According to r²SCAN shifted to the HSE06 gap, LaV3O9 in C2221 has a long-wavelength refractive index of 1.98, an ion-clamped dielectric constant of 3.91, a real refractive index (589 nm) of 2.04, a Δn(λ → ∞) of 0.114, a birefringence Δn at 589 nm of 0.123 and a V_d of 21.